At the r2SCAN on HSE06 geometries level, a zinc–nitrogen defect pair (ZnSi–NSi) in diamond cubic elemental silicon in Fd$\bar{3}$m (charge 0, spin 1/2, about Cs symmetry, nucleus: Si with 3 Si at 2.33 to 2.36 Å and 1 Zn at 2.39 Å, 3.87 Å from the atom with the most spin) (remark: rough, as it's sensitive to the k-mesh; the isotropic part lacks core polarization) shows a Si-29 contact hyperfine constant of 7.42 MHz and an anisotropic HF interaction constant b for ²⁹Si (defined by A∥ = a + 2b) of -1.39 MHz.